Calculated properties

NiPt2PdSi4 (nickel platinum palladium silicide) (space group Pm) was studied in WC (remark: doubtful: it includes the strain energy of another functional's geometry), where its energy of formation equals -0.62 eV/atom. Within r2SCAN+D3(BJ), Zr4SSe6Te (space group P3m1) is found to have an energy of formation of -1.55 eV/atom.